Simulation summary

| Compound | Case | Theory | Remark | Result |
|---|---|---|---|---|
| clean NiSi(010) with adsorbed Si<sub>2</sub>Cl<sub>6</sub>, face indexed in Pnma with b the shortest axis | molecularly adsorbed at 0.89 per nm² | r2SCAN+rVV10 | the thin slab distorts; the surface is metastable, as it has a lower form; at best metastable, as a reacted form is lower in r2SCAN+rVV10 | deformation energy of the surface 0.06 eV; deformation energy of the adsorbate 0.09 eV; interaction energy of the deformed adsorbate and surface -0.93 eV; nonlocal dispersion term of the adsorption energy -0.60 eV |
| InCl<sub>3</sub> on am-InGaZnO<sub>4</sub> with a surface OH concentration of 6.9×10¹⁴ cm⁻² | molecularly adsorbed at 0.86 per nm² | r2SCAN+rVV10 | partly dissociated, with a bond stretched by over 18%; one small patch, and a learned potential made the glass; the surface is metastable, as it has a lower form; a bond of the surface opens | deformation energy of the surface 2.71 eV; deformation energy of the adsorbate 1.97 eV; interaction energy of the deformed adsorbate and surface -7.65 eV; nonlocal dispersion term of the adsorption energy -0.53 eV; zero-point energy change on adsorption 0.03 eV; highest harmonic wavenumber of the adsorbate 354 cm-1 |
| H2O adsorbed on bare Ge(111), with adatoms and rest atoms (2×2) | coverage 0.60 per nm², intact | r2SCAN+rVV10 | - | deformation energy of the surface 0.02 eV; deformation energy of the adsorbate 0.00 eV; interaction energy of the deformed adsorbate and surface -0.30 eV; nonlocal dispersion term of the adsorption energy -0.07 eV; zero-point energy change on adsorption 0.05 eV; highest harmonic wavenumber of the adsorbate 3835 cm-1 |
| AlMe2Cl adsorbed on β-Si3N4(0001) with 6.0 OH and 6.0 NH per nm² | molecularly adsorbed at 0.67 per nm² | r2SCAN+rVV10 | the surface is metastable, as it has a lower form; a bond of the surface opens | deformation energy of the surface 1.32 eV; deformation energy of the adsorbate 0.61 eV; interaction energy of the deformed adsorbate and surface -3.53 eV; nonlocal dispersion term of the adsorption energy -0.33 eV |
| atomic H adsorbed on bare θ-TaN(0001), ending in Ta | adsorbate density 1.12 nm^-2 | r2SCAN+rVV10 | the surface is metastable, as it has a lower form | deformation energy of the surface 0.01 eV; interaction energy of the deformed adsorbate and surface -3.81 eV; nonlocal dispersion term of the adsorption energy -0.04 eV; zero-point energy change on adsorption 0.21 eV; highest harmonic wavenumber of the adsorbate 1148 cm-1 |
| TaF<sub>5</sub> on OH/H-terminated Si(100)-(2×1), one of each per dimer, with the OH groups all on one side of the dimer row | molecularly adsorbed at 0.85 per nm² | r2SCAN+rVV10 | - | deformation energy of the surface 0.27 eV; deformation energy of the adsorbate 0.54 eV; interaction energy of the deformed adsorbate and surface -2.33 eV; nonlocal dispersion term of the adsorption energy -0.29 eV; zero-point energy change on adsorption 0.01 eV; highest harmonic wavenumber of the adsorbate 726 cm-1 |
| HfCl4 adsorbed on α-quartz SiO2(0001) with 9.7 geminal silanols per nm² | coverage 0.70 per nm², intact | r2SCAN+rVV10 | - | deformation energy of the surface 0.96 eV; deformation energy of the adsorbate 1.16 eV; interaction energy of the deformed adsorbate and surface -3.32 eV; nonlocal dispersion term of the adsorption energy -0.45 eV; zero-point energy change on adsorption 0.03 eV; highest harmonic wavenumber of the adsorbate 375 cm-1 |
| AlEt3 adsorbed on Mo(110), with half a layer of O in threefold hollows (2×1) | molecularly adsorbed at 0.89 per nm² | r2SCAN+rVV10 | at best metastable, as a reacted form is lower in r2SCAN+rVV10 | deformation energy of the surface 0.49 eV; deformation energy of the adsorbate 1.04 eV; interaction energy of the deformed adsorbate and surface -3.35 eV; nonlocal dispersion term of the adsorption energy -0.79 eV |